ZrSiO4 [I41/amd], Pb on Zr's site by DD-RSH-CAM (remark: this charge state isn't settled) => minimum Pb–O interatomic distance in charge state +2 2.08 Å, Pb off-site displacement, q = +2 0.27 Å, minimum Pb–O interatomic distance in charge state +1 2.09 Å, Pb off-site displacement, q = +1 0.15 Å, minimum Pb–O interatomic distance in charge state 0 2.16 Å, Pb off-site displacement, q = 0 0.00 Å
HI* → H* + I* step on Si-terminated NbSi2(10-12) carrying a preadsorbed iodine density of 5.2 per nm², 1.53 nm² cell by optB88-vdW//rev-vdW-DF2 (remark: the same calculation in rev-vdW-DF2 missed its lab check on clean surfaces' barriers; the surface itself rearranges; any barrier to entering the layer is left out; the saddle is mainly another motion than the bond's breaking) => transition-state energy relative to the gas-phase reactant -0.41 eV
the aqueous cleavage of the Sc-N bond of Sc(OH)F(H2O)-NHSc(OH)2(H2O) (a cluster model of ScN) by HF with H3O⁺, 3 further explicit waters, etchant at 1 mol/L, its parts already together, a path on which the metal first binds the new group by ωB97M-V/C-PCM//B3LYP-D4 (remark: this method missed its lab check; the metal has fewer neighbors than in many solids, so may react far more easily than its film; the metal may hold too few waters; ωB97M-V's barriers on metals are below measured ones; forms with a further bridge, which can be much lower, were left out) => Δ‡G at 25 °C (greatest increase from the reactants or any preceding local minimum) 66.0 kJ/mol, log₁₀(k_TST/s⁻¹) per bond (25 °C, [preassociated etchant] = 1 M) 1.2
reaction Ni(iPr-dad)2(g) + 2 H2(g) + 2 SiH4(g) → NiSi2(s) + 8 C2H4(g) + 4 NH3(g), iPr-dad: 1,4-diisopropyl-1,4-diazabutadiene by rev-vdW-DF2 (remark: this method missed its lab check, putting depositions too far uphill) => ZPE-uncorrected reaction energy (electronic energies only) 1.65 eV, reaction free energy ΔG(T = 200 °C, pi = 1 bar for each gas) -3.91 eV, reaction free energy ΔG(T = 300 °C, pi = 1 bar for each gas) -5.13 eV, reaction free energy ΔG(T = 400 °C, pi = 1 bar for each gas) -6.32 eV
titanium aluminide (TiAl) [No. 123], L10 structure, in biaxial tension in (001), equal strains in the plane, free along its normal by r2SCAN meta-GGA (remark: run without spin, though a magnetic state lies lower at the highest stress; past the first instability in r2SCAN) => frequency of the softest non-translational phonon mode in a small supercell under 8% biaxial strain (negative values denote imaginary modes) -2.55 THz
gaseous BCpMe2, name: (cyclopentadienyl)dimethylborane by ωB97X-D3(BJ) => zero-point energy EZP 4.406 eV
purple gold (AuAl2) [No. 225], Ge replacing Au by r2SCAN meta-GGA (remark: not checked against measurements) => defect formation energy of dissolved Ge, chemical potentials fixed by bulk Ge and bulk Au 1.33 eV
a-In-Ga-O (cation ratio In:Ga = 2:1), O atom (bonded to 3 In; 3.10 Å from the defect) at an O vacancy holding one H (charge +1; as H on metal; the missing O was bonded to 1 In and 2 Ga; nearest metals Ga at 1.9 Å, Ga at 2.5 Å, In at 2.6 Å, In at 2.9 Å and Ga at 3.6 Å) by HSE06 on r2SCAN geometries (remark: such values missed their lab check; a learned potential made the glass) => ¹⁷O NMR quadrupolar coupling parameter C_Q 5.87 MHz
zincblende zinc sulphide [No. 216], H-H pair (H_i–H_i), charge 0, atom: S with 4 Zn at 2.32 to 2.37 Å, 2.8 Å from the defect by HSE06 ΔSCF on r2SCAN geometries (remark: such values missed their lab check, which had only other elements) => S 2p core-electron binding energy shift (ΔCEBE) relative to the pristine lattice -0.09 eV
hafnon (hafnium orthosilicate), P-N pair (P_Si–N_O), charge 0, Cs symmetry, local vibrational mode: the 2nd highest of 2, in a phonon gap by RPBE at r2SCAN's lattice (remark: its lab check passed, but had no case like this; may lie within the host's longitudinal optical band) => harmonic frequency ω 690 cm⁻¹
SiC [P63mc], P on C's site at the C core of the basal 30° Shockley partial, 4H polytype, Burgers vector 1/3⟨1-100⟩, line along ⟨11-20⟩, glide plane (0001), core structure: glide set, with its core atoms paired along the line, one defect per 12.3 Å of line by r2SCAN meta-GGA (remark: this method missed its lab check in Si) => binding energy to the dislocation (positive = attractive) at a Fermi level 0.44 eV above the VBM 1.29 eV, binding energy to the dislocation (positive = attractive) at a Fermi level 1.85 eV above the VBM 1.65 eV
bare m-HfO2(-111) surface, ordered monolayer of the carboxylic acid C7HF5O2 (R-COOH → RCOO* + H*, R = pentafluorophenyl, H* on a surface anion), 2.29 molecules per nm², 1 per cell by optB88-vdW on rev-vdW-DF2 geometries (remark: this kind of calculation missed its lab check; such changes were mostly too negative) => work function shift ΔΦ on coating (vacuum-level step, excluding band bending) -0.57 eV